Simulation summary

Mn2FeZn (P4/mmm) by DFT-PBEsol -> longitudinal speed of sound in a polycrystal 5.944 km/s, transverse speed of sound in a polycrystal 3.317 km/s, elastic Debye temperature 484.8 K
orthorhombic TaNbSi (Fmmm, #69) by DFT-PBEsol -> longitudinal speed of sound in a polycrystal 5.890 km/s, transverse speed of sound in a polycrystal 3.263 km/s, elastic Debye temperature 430.4 K
Mg2SnSiO6 (R3) by DFT-PBEsol -> longitudinal speed of sound in a polycrystal 7.833 km/s, transverse speed of sound in a polycrystal 4.473 km/s, elastic Debye temperature 686.9 K
orthorhombic Zr4PdZn (Cmmm, #65) by DFT-PBEsol -> longitudinal speed of sound in a polycrystal 4.778 km/s, transverse speed of sound in a polycrystal 2.280 km/s, elastic Debye temperature 283.1 K
HfZrN2Se (C2/m) by DFT-PBEsol -> longitudinal speed of sound in a polycrystal 5.729 km/s, transverse speed of sound in a polycrystal 3.165 km/s, elastic Debye temperature 427.3 K
cubic SrCaAuAg (F-43m, #216) by PET-OMat-S (machine-learned potential) -> longitudinal speed of sound in a polycrystal 2.939 km/s, transverse speed of sound in a polycrystal 1.411 km/s, elastic Debye temperature 157.1 K
monoclinic InGaAl2P2Sb2 (Pm, #6) by DFT (LDA) -> longitudinal speed of sound in a polycrystal 4.991 km/s, transverse speed of sound in a polycrystal 2.783 km/s, elastic Debye temperature 315.5 K
tetragonal Ta8Co2SiGe (P422, #89) by DFT-PBEsol -> longitudinal speed of sound in a polycrystal 5.007 km/s, transverse speed of sound in a polycrystal 2.656 km/s, elastic Debye temperature 353.5 K
orthorhombic Ta3W2Mo (Cmm2, #35) by DFT-PBEsol -> longitudinal speed of sound in a polycrystal 4.712 km/s, transverse speed of sound in a polycrystal 2.329 km/s, elastic Debye temperature 305.8 K
cubic Sr4As (Pm-3m, #221) by SevenNet-0 (machine-learned potential) -> longitudinal speed of sound in a polycrystal 3.455 km/s, transverse speed of sound in a polycrystal 1.722 km/s, elastic Debye temperature 158.0 K
cubic RbBaHgSb (F-43m, #216) by PET-MAD-S 1.6+D3(BJ) (machine-learned potential) -> longitudinal speed of sound in a polycrystal 2.710 km/s, transverse speed of sound in a polycrystal 1.554 km/s, elastic Debye temperature 154.1 K
tetragonal W8Al3B (P422, #89) by DFT-HSE06 -> longitudinal speed of sound in a polycrystal 5.473 km/s, transverse speed of sound in a polycrystal 2.975 km/s, elastic Debye temperature 406.2 K
cubic HfGe (Fm-3m, #225) by PET-OMAD-S (machine-learned potential) -> longitudinal speed of sound in a polycrystal 4.327 km/s, transverse speed of sound in a polycrystal 2.371 km/s, elastic Debye temperature 293.4 K
Co2MnIn (Fm-3m) by PET-OMat-S (machine-learned potential) -> longitudinal speed of sound in a polycrystal 4.993 km/s, transverse speed of sound in a polycrystal 2.613 km/s, elastic Debye temperature 367.3 K
rhombohedral Mg2TiGeO6 (R3, #146) by DFT-PBEsol -> longitudinal speed of sound in a polycrystal 8.197 km/s, transverse speed of sound in a polycrystal 4.522 km/s, elastic Debye temperature 696.4 K
Ti2Ta3VC4 (C2) by DFT-PBEsol (remark: doubtful: it relaxed to a cell whose proportions differ from the given one's by over 8%) -> longitudinal speed of sound in a polycrystal 6.261 km/s, transverse speed of sound in a polycrystal 3.586 km/s, elastic Debye temperature 516.5 K
Mo6PtGa (Pm-3) by DFT-PBEsol -> longitudinal speed of sound in a polycrystal 6.118 km/s, transverse speed of sound in a polycrystal 3.261 km/s, elastic Debye temperature 439.4 K
monoclinic InGaAl2B2Sb6 (Cm, #8) by PET-OMat-S (machine-learned potential) -> longitudinal speed of sound in a polycrystal 4.168 km/s, transverse speed of sound in a polycrystal 2.298 km/s, elastic Debye temperature 253.8 K
monoclinic CsKCd2SPo2 (Cm, #8) by DFT-PBEsol -> longitudinal speed of sound in a polycrystal 2.169 km/s, transverse speed of sound in a polycrystal 1.153 km/s, elastic Debye temperature 116.3 K
cubic IrPdCuAl (F-43m, #216) by MACE-MPA-0 (machine-learned potential) -> longitudinal speed of sound in a polycrystal 4.836 km/s, transverse speed of sound in a polycrystal 2.315 km/s, elastic Debye temperature 324.3 K
cubic MgHfIrZn (F-43m, #216) by SevenNet-0 (machine-learned potential) -> longitudinal speed of sound in a polycrystal 3.578 km/s, transverse speed of sound in a polycrystal 1.073 km/s, elastic Debye temperature 141.6 K
YLuCo4Ge4 (Cmmm) by DFT-HSE06 -> longitudinal speed of sound in a polycrystal 5.647 km/s, transverse speed of sound in a polycrystal 3.348 km/s, elastic Debye temperature 445.7 K
cubic Ti6AlGaC2 (Fm-3m, #225) by DFT-PBEsol -> longitudinal speed of sound in a polycrystal 8.011 km/s, transverse speed of sound in a polycrystal 4.736 km/s, elastic Debye temperature 647.0 K
orthorhombic MoAg3 (Pmmm, #47) by DFT-PBEsol -> longitudinal speed of sound in a polycrystal 4.543 km/s, transverse speed of sound in a polycrystal 2.176 km/s, elastic Debye temperature 287.6 K
orthorhombic Sr2CuNi2 (Immm, #71) by DFT-PBEsol -> longitudinal speed of sound in a polycrystal 3.907 km/s, transverse speed of sound in a polycrystal 2.125 km/s, elastic Debye temperature 259.6 K
RuNiMgGa (F-43m) by PET-OMat-S (machine-learned potential) -> longitudinal speed of sound in a polycrystal 5.609 km/s, transverse speed of sound in a polycrystal 3.047 km/s, elastic Debye temperature 423.6 K
triclinic ZnCd3Al4As4O4 (P1, #1) by DFT-PBEsol -> longitudinal speed of sound in a polycrystal 4.623 km/s, transverse speed of sound in a polycrystal 2.148 km/s, elastic Debye temperature 274.8 K
cubic CeAg2Ga (Fm-3m, #225) by SevenNet-0 (machine-learned potential) -> longitudinal speed of sound in a polycrystal 3.258 km/s, transverse speed of sound in a polycrystal 0.987 km/s, elastic Debye temperature 120.4 K
α-LiMgN (F-43m, #216) by PET-OMAD-S (machine-learned potential) -> longitudinal speed of sound in a polycrystal 9.300 km/s, transverse speed of sound in a polycrystal 5.779 km/s, elastic Debye temperature 873.1 K
cubic Zr3TiO (Pm-3m, #221) by SevenNet-l3i5 (machine-learned potential) -> longitudinal speed of sound in a polycrystal 5.330 km/s, transverse speed of sound in a polycrystal 2.158 km/s, elastic Debye temperature 277.3 K
orthorhombic HfTiTa6Si4 (Amm2, #38) by DFT-HSE06 -> longitudinal speed of sound in a polycrystal 5.619 km/s, transverse speed of sound in a polycrystal 3.265 km/s, elastic Debye temperature 426.5 K
cubic Cd4LaY (F-43m, #216) by PET-MAD-S 1.6 (machine-learned potential) -> longitudinal speed of sound in a polycrystal 3.874 km/s, transverse speed of sound in a polycrystal 2.344 km/s, elastic Debye temperature 264.8 K